DFT results

[r²SCAN+rVV10] (101)-oriented Rb6PdGe4Cl24 surface (space group No. 12): surface energy γ = 0.15 J/m2
[r²SCAN] KTaO2F (space group P3121), (0001) surface (remark: perhaps lowered by a distortion): surface energy γ = 0.77 J/m2
[r²SCAN] (10-11)-oriented Sc3Ru4Sn surface (space group No. 146): surface energy γ = 1.33 J/m2
[r²SCAN] SnGe2Si (space group I-42d), (112) surface (remark: may be polar): surface energy γ = 1.07 J/m2
[r²SCAN+rVV10] Ag6SiO4(SO4) (space group I41/amd), (101) surface: surface energy γ = 0.69 J/m2
[r²SCAN] (321)-oriented CdIn surface (space group No. 88): surface energy γ = 0.43 J/m2
[r²SCAN] (130)-oriented HfTi2O surface (space group No. 65): surface energy γ = 2.30 J/m2
[r²SCAN+rVV10] Sr9HO8 (space group I4/mmm), (110) surface: surface energy γ = 0.50 J/m2
[r²SCAN] (31-1)-oriented vaterite-type YBO3 surface (space group No. 15): surface energy γ = 0.93 J/m2
[r²SCAN] (01-12)-oriented TiSi3C4 surface (space group No. 156) (remark: may be polar): surface energy γ = 2.57 J/m2
[r²SCAN] (001)-oriented Li14Mg4Cd2ZnSi7Te28 surface (space group No. 82) (remark: may be polar): surface energy γ = 0.49 J/m2
[r²SCAN] Y3InN2 (space group P63/mmc), (10-10) surface: surface energy γ = 1.08 J/m2
[r²SCAN] (10-11)-oriented Co3PtSi4 surface (space group No. 146), NSP calculation: surface energy γ = 1.30 J/m2
[r²SCAN] (010)-oriented MgAs4 surface (space group No. 14): surface energy γ = 0.62 J/m2
[r²SCAN] BiAlSe2 (space group R-3m), (01-12) surface: surface energy γ = 0.22 J/m2
[r²SCAN] (115)-oriented Pd2Cu11Zn7 surface (space group No. 123): surface energy γ = 1.35 J/m2